Computed values

monoclinic KCePdSe₃ in No. 11 by r2SCAN+rVV10 -> interband ε2 (3 eV) 4.5, interband ε2 (5 eV) 4.4
trigonal CdZnSeS in No. 156 by r2SCAN + SOC -> valence split off energy 0.22 eV, valence spin splitting 0.00 meV, conduction spin splitting 0.00 meV